Simulation summary

compound, symmetry, system, method, remark, result
an O vacancy near the interface of HfO2/SiO2 on Si0.75Ge0.25(001) strained to Si, -, "0.3 Å into the Si0.75Ge0.25 from interface 1, the upper (001) face of Si0.75Ge0.25 against SiO2, total charge 0, reaction: Si-Si + NH3 → Si-NH2 + H-Si", HSE06 + transition-state theory with a kT/h prefactor, one path at one site in one model; the molecule starts bonded to another atom; not checked against measurements, "decadic logarithm of the forward rate constant in 1/s, corrected for zero-point energy, at 125 °C -32.9; decadic logarithm of the forward rate constant in 1/s, corrected for zero-point energy, at 400 °C -14.0"
silicon, -, "Zn on a lattice site paired with Cr in an interstitial position, spin-polarized, total moment 4 μB at charge state 0 and 5 μB at charge state -1", r2SCAN meta-GGA, such values missed their lab check, "PL FWHM (0 K, hole capture, initial charge -1) 0.08 eV"
intermediate in the aqueous cleavage of the Ge-Ge bond of GeH2(GeH3)-GeH3 (a cluster model of germanium) by water, -, "6 further explicit waters, in pure water, direct path with no adduct; at this point: with the bond broken and a new group on the center", B3LYP-D4/C-PCM, -, Ge-Ge bond distance (bond to the leaving group) 4.516 angstrom; length of the new Ge-O bond 1.899 angstrom; ∠(new ligand–central atom–leaving group) 35 degrees
"hydroxylated m-ZrO2(-111), 4.5 bridging OH groups per nm²", -, "ordered monolayer of the silanetriol C6H8O3Si (O-H* + R-Si(OH)3 → O-Si(OH)2R* + H2O, R = phenyl), molecular coverage 4.51 nm⁻², 2 per periodic cell", rev-vdW-DF2, this kind of calculation missed its lab check; such tilts were far too large; the silanes aren't cross-linked; includes a rearrangement of the surface, average chain tilt angle with respect to the surface normal 17 degrees
wurtzite AlN, P63mc, "Ga on Al's site next to O on N's site, charge 0, spin 1/2, about Cs symmetry, nucleus: N with 3 Al at 1.86 to 1.88 Å and 1 Ga at 1.97 Å, 1.97 Å from the atom with the most spin", HSE06 hybrid DFT, this charge is never the stable one, a_iso(¹⁴N) 40.3 MHz; axial part b of the ¹⁴N hyperfine interaction (A∥ = a_iso + 2b) 4.34 MHz; e²Qq/h (¹⁴N) 0.93 MHz; quadrupole asymmetry parameter 0.10; Voronoi atomic spin population ρ 0.097 electrons; integrated s spin density inside the atomic PAW sphere 0.014 electrons
abstraction reaction ScCl3 + GeH3 → ScCl2 + GeH3Cl in the gas phase, -, -, PBE0-D3(BJ)//ωB97X-D3(BJ), the same calculation in ωB97M-V missed its lab check on transition metals' reaction enthalpies, enthalpy of reaction at 298 K 93.1 kJ/mol
Be on Ti's site in amorphous Ti42C17N41, -, mean over sites, r2SCAN meta-GGA, not checked against measurements; a learned potential made the glass; some hops differ from the host atom's; sites were chosen for an easy hop of the host's atom, binding energy to a neighboring Ti vacancy (positive = attractive) 0.06 eV
amorphous In-Ga oxide (In:Ga = 3:1), -, "In atom (with a share of the trapped electrons; neighbours O at 2.05, 2.22, 2.23, 2.39 and 2.42 Å; nearest metal In at 2.95 Å; 4.48 Å from the defect) at interstitial H (charge -1; as a hydroxyl; nearest metals Ga at 2.3 Å, In at 2.7 Å, In at 2.8 Å, In at 2.9 Å and In at 3.1 Å)", HSE06 ΔSCF on r2SCAN geometries, "not checked against measurements; a learned potential made the glass; metals trap two of the electrons, and in HSE06 such forms are almost never as stable as charge +1; includes a lasting rearrangement of the glass; without the cell's charged background, about 0.2 eV higher per unit of positive charge", In 3d binding energy relative to the average for indium in the defect-free film -0.16 eV
LaAlO3 (amorphous), -, "reaction La-O + CH3OH → La-OCH3 + H-O of one molecule with one La-O bond, lowest among the bonds of this kind examined", r2SCAN on r2SCAN+rVV10 geometries, the same calculation in r2SCAN+rVV10 missed its lab check on reaction energies; a learned potential made the glass; the search is unsure in glasses with a metal; the attacked bond doesn't fully break, "ΔE_rxn (vs. free molecule + empty glass, negative = favourable) -0.86 eV"
α-cristobalite SiO2(101) with 4.9 F per nm², -, "one impact of a neutral 25 eV Ar atom, incident along the normal, aimed at a point 0.1 Å from the highest Si atom, on a line that passes 0.72 Å from F 1.3 Å above the top and 0.10 Å from Si 0.1 Å below the top, slab at 0 K", PBEsol molecular dynamics, "not checked against measurements; one trajectory, not a mean", "number of slab bonds broken and not re-formed between the remaining atoms after relaxation 1; new-bond count of the slab between retained atoms, after relaxing 2"
Ni2Al3, "P-3m1, No. 164", "vacancy-mediated Si diffusion, replacing nickel, with a nickel-site vacancy as its partner", optB86b-vdW on r2SCAN geometries, "not checked against measurements; the whole cell distorts, so it may depend on the cell's size; an upper bound; activation energies built on it missed their lab check", "migration energy for three-dimensional diffusion 2.67 eV; highest saddle-point energy for solute jumps, relative to the most stable solute–vacancy pair 1.46 eV"
"substrate-free TiO2 film (tetragonal rutile, P42/mnm) with (110) orientation and 6 layers of cations", -, "2×1 cell, bare, doped with 1 N for O and 1 F for O per 38 Å² cell, dopants in the second cation layer", one-shot HSE06 on r2SCAN+rVV10 orbitals and geometries, not checked against measurements; the k-mesh can miss a band edge, IP (surface near the dopants) 8.16 eV; IP (far surface) 8.16 eV
Ti–N bond scission by H2SO4(aq) in the Ti(OH)3-NHTi(OH)3 cluster model of an oxidized Ti nitride surface, -, "3 additional explicit water molecules, 1 M preassociated etchant, incoming ligand binds to the metal first", ωB97M-V/SMD//B3LYP-D4, "this method missed its lab check; includes the metal's uptake of water; the metal may hold too few waters; forms with a further bridge, which can be much lower, were left out", "G(reactant complex) − G(separated reactants) at 25 °C -87.8 kJ/mol; Gibbs free energy of the first transition state (Ti-O bond formation) relative to the separated reactants at 25 °C -70.6 kJ/mol; G_rel(TS2) at 25 °C (Ti–O bond making, isolated reactants = 0) -83.2 kJ/mol; Gibbs free energy of TS3 (Ti-N bond cleavage) relative to the separated reactants at 25 °C -71.6 kJ/mol"
"initially bare Mo(100), after adsorbing 20.2 H per nm²", -, "reaction 1/2 H2(g) → H(surface), 0.79 nm² cell", r2SCAN+rVV10, this method missed its lab check; r2SCAN+rVV10's magnetism here may be an artefact, "cumulative average reaction energy up to this coverage, starting from zero -0.69 eV; ΔE_r averaged over the coverage interval starting at 15.2 nm⁻² and ending at this coverage -0.68 eV"
amorphous HfO2 with 6.7 OH per nm², -, "band of the O-H stretch of OH bonded to two Hf (the lower in wavenumber of 2 such; one mode per cell) at the reacting site before the step O-H* + O-HfCl3* → (O)2HfCl2* + HCl (earlier: HfCl4 binds at O-H and loses Cl as HCl), 1.2 nm² cell", DFT (PBEsol), "one small patch, and a learned potential made the glass", ⟨d⟩ of the stretching bonds 0.977 angstrom
vanadium disilicide, "P6222, No. 180", "N_i diffusion, along the fastest diffusion direction, in the (001) plane", RPBE + harmonic transition-state theory on rescaled r2SCAN geometries and vibrations, not checked against measurements, "common logarithm of the diffusion constant in m² s⁻¹ at 100 °C -14.6; common logarithm of the diffusion constant in m² s⁻¹ at 400 °C -11.1; common logarithm of the diffusion constant in m² s⁻¹ at 800 °C -9.4; effective activation energy of diffusivity, −k_B d(ln D)/d(1/T), at 400 °C 0.59 eV; log₁₀[D₀/(m² s⁻¹)] at 400 °C -6.7"